According to DFT (LDA), Mg2SiS4 (P-3m1) (+2% uniaxial strain along [11-20], other dimensions held) has a calculated band gap of 1.97 eV.
At the PET-OMAD-S (machine-learned potential) level, Au4Ga3P3 (P3m1, No. 156) (remark: without LO-TO splitting) shows a highest phonon wavenumber at q = 0 (without LO–TO splitting) of 213 cm^-1.